Crystal	Space group	System	Theory	Result
HfCu2Br6	R-3	neutral Hf vacancy, 36-site supercell	r2SCAN+D3(BJ)	calculated maximum bandgap in the neighbourhood of the Fermi energy 1.629 eV; calculated electronic gap between occupied and empty levels 0.000 eV
MoTi2ZrN2	P2/m	-	r2SCAN meta-GGA	D(E) averaged from about 0.4 eV below to about 0.4 eV above EF 0.467 states/eV per atom
LiNaB12C2	Pm	-	GGA-PBEsol	average high-frequency dielectric constant 7.280; direction-averaged n(0) 2.698
KRbN4	C2/m	(0 1 0) surface plane, film thickness 6.7 Å	SOGGA	WF 1.3 eV